Simulation summary

HSE06 ΔSCF on r²SCAN+rVV10 geometries run on amorphous HfO2 bearing 6.7 fluorine atoms per square nanometer, surface Hf atom (bonded to 5 O and F, and to N of the adsorbate; 3.4 Å below the adsorbate-free surface's top heavy atom) beside intact adsorbed trisilylamine, areal coverage of 0.84 per square nanometer (remark: its lab check passed, but had no case like this; one small patch, and a learned potential made the glass; the surface is metastable, as it has a lower form; its calibration, in a metal, may not carry over; less sure for a transition metal in a compound) finished: EB(Hf 4f7/2) (adsorbate-free surface E_vac = 0, calibrated to one experimental line) = 22.39 eV